Simulation summary

When SnPt2Se6 (space group #12) is calculated with r2SCAN+rVV10, the electron effective mass m* is 0.41 m0.
We ran PBEsol on triclinic Mg2V2O7 ((001)-plane biaxial strain: -1.5%) and found that its electron effective mass m* is 5.27 m0.
When C8O4Te2 (space group #58) ((001)-plane biaxial strain: +1%) is calculated with rVV10, the cell volume per atom is 16.2 A^3/atom.
When La2NiAlO6 (space group #148) ((10-11)-layered antiferromagnetic order) is calculated with HSE06, the net magnetization is 0.00 Bohr magnetons per atom.